{"compound": "rhombohedral ZrS2", "space_group": "R-3m", "method": "r2SCAN+D3(BJ)+SOC", "atomic volume [Å³ per atom]": 23.3}
{"compound": "monoclinic AgIn2Sb", "space_group": "Cm", "method": "DFT-PBEsol", "density of states N(E) averaged over approximately E_F ± 0.2 eV [states/eV per atom]": 0.440, "intraband plasma frequency ω_p (isotropic average) [eV]": 7.750, "product of resistivity and electron mean free path, averaged over directions [10⁻¹⁶ Ω m²]": 9.784}